DFT results

Within optB88-vdW, Pd₃Ag₂Sn (space group Cmmm) is found to have an electronic DOS in a window of about ±0.2 eV centered on the Fermi energy of 0.286 states/eV per atom.